DFT results

1. In (110)/Y₂Si₂O₇ (110) interface: r2SCAN+rVV10 with HSE06 band edges (remark: this method failed a lab check: a barrier's change between two metals on one substrate) Schottky barrier height for electrons 2.48 eV, Schottky barrier height for holes 4.14 eV
2. film of CaZn₂As₂ (0001) on cubic HfO₂ (111): r2SCAN+rVV10 work per unit area to separate the interface into two free surfaces 0.54 J/m^2, closest atomic contact across the interface 2.04 Å, dipole-induced potential shift at the interface 0.83 eV
3. AlN (10-10)/CsBr (100): r2SCAN+rVV10 with HSE06 band edges E_v(AlN) - E_v(CsBr) 0.33 eV, E_c(AlN) - E_c(CsBr) 0.41 eV
4. TaSb₂ (10-1)/YI₃ (0001) interface: r2SCAN+rVV10 with HSE06 band edges (remark: this method failed a lab check: a barrier's change between two metals on one substrate) Schottky barrier height for electrons 1.42 eV, Schottky barrier height for holes 1.96 eV
5. Cmc21 Zn2PN3(100) on Pm-3m TlCl(110): r2SCAN+rVV10 work per unit area to separate the interface into two free surfaces 0.69 J/m^2, closest atomic contact across the interface 2.46 Å, dipole-induced potential shift at the interface 0.08 eV
6. Si(001)/TiN(001) heterointerface with B atoms occupying Si sites, 0.67×10¹⁴ cm⁻²: DFT-r2SCAN (remark: an idealized interface; this method failed its lab check) segregation energy from bulk Si -0.54 eV, ΔΦ_Bn (doped − undoped) 0.11 eV
7. VGe₂/ZnO (0001): r2SCAN with HSE06 band edges (remark: this method failed its lab check) Schottky barrier height for electrons -0.51 eV, Schottky barrier height for holes 3.01 eV
8. ZrC (100)/single-layer h-BN junction: r2SCAN+rVV10 with HSE06 band edges Schottky barrier height for electrons 2.328 eV, Schottky barrier height for holes 3.293 eV
9. BP (110)/Cu₂SiSe₃ (010): r2SCAN+rVV10 with HSE06 band edges E_v(BP) - E_v(Cu₂SiSe₃) 0.15 eV, E_c(BP) - E_c(Cu₂SiSe₃) 0.69 eV
10. WSeTe/HfSe₂ bilayer: r2SCAN+rVV10 with HSE06 band edges (remark: unreliable, as it has next to no gap) E_c(WSeTe) - E_c(HfSe₂) 1.385 eV
11. amorphous Lu0.6Zr0.4O1.03N0.44 on GaN: dielectric-dependent PBE0 (remark: a learned potential made the glass) calculated E_g of the dielectric 3.883 eV
12. film of TaSb₂ (20-1) on FeP₂ (010): r2SCAN+rVV10 (remark: this method failed a lab check: work of separation) work per unit area to separate the interface into two free surfaces 1.49 J/m^2
13. Ru impurity in HCP Co at T = 450 K: DFT-r2SCAN intergranular segregation free energy -0.178 eV, segregation energy at the most favorable site -0.290 eV, ΔV per solute atom 4.469 Å³
14. crystalline Al₃Re electrode on a-Al₂O₃, interfacial oxygen 2 nm⁻²: DFT-r2SCAN (remark: a learned potential made the glass; this method failed its lab check) Φ_m,eff 3.877 eV
15. ErAs (100)/AlAs (100) interface: r2SCAN+rVV10 with HSE06 band edges (remark: this method failed a lab check: a barrier's change between two metals on one substrate; 4f levels left out) Schottky barrier height for electrons 1.61 eV, Schottky barrier height for holes 0.37 eV
16. Sn (100)/Cu₃VSe₄ (110) interface: r2SCAN+rVV10 with HSE06 band edges (remark: this method failed a lab check: a barrier's change between two metals on one substrate) Schottky barrier height for electrons 0.97 eV, Schottky barrier height for holes 0.73 eV
17. film of TiO₂ (100) (P4₂/mnm) on RuAl₂ (111): r2SCAN+rVV10 work per unit area to separate the interface into two free surfaces 1.58 J/m^2, closest atomic contact across the interface 1.76 Å, dipole-induced potential shift at the interface 0.76 eV
18. NbS₂/single-layer HfS₂ junction: r2SCAN+rVV10 with HSE06 band edges (remark: this method failed a lab check: a barrier's change between two contacts, against spectra) Schottky barrier height for electrons 1.284 eV, Schottky barrier height for holes 0.769 eV
19. Zn/6H-SiC (0001): r2SCAN with HSE06 band edges (remark: this method failed its lab check) Schottky barrier height for electrons 1.22 eV, Schottky barrier height for holes 1.69 eV
20. Cs₂PbCl₆ (111)/GaGeTe (0001): r2SCAN+rVV10 with HSE06 band edges E_v(Cs₂PbCl₆) - E_v(GaGeTe) -2.34 eV, E_c(Cs₂PbCl₆) - E_c(GaGeTe) -0.72 eV
21. Ca-terminated CaTiO₃ (010) with an Ir (111) overlayer: r2SCAN+rVV10 (remark: this method failed a lab check: a work of adhesion's change between two substrates) reversible work per unit area to separate the interface into two free surfaces 1.11 J/m^2, metal–substrate work of adhesion W_a (not exceeding 2σ_metal) 1.11 J/m^2, θ_c 128 degrees
22. film of CuInSe₂ (103) on CuGaSe₂ (103), coincidence cell 3: r2SCAN+rVV10 reversible work per unit area to separate the interface into two free surfaces 1.48 J/m^2, minimum atom–atom separation across the interface 2.39 Å, dipole-induced energy shift at the interface 0.20 eV
23. Ta (111)/Ge₂As₂Te₅ (0001) interface: r2SCAN+rVV10 with HSE06 band edges (remark: this method failed a lab check: a barrier's change between two metals on one substrate) Schottky barrier height for electrons 0.43 eV, Schottky barrier height for holes 0.02 eV
24. GaSe (0001) (P6₃/mmc)/BaTe (100): r2SCAN+rVV10 with HSE06 band edges E_v(GaSe) - E_v(BaTe) -0.74 eV, E_c(GaSe) - E_c(BaTe) -0.99 eV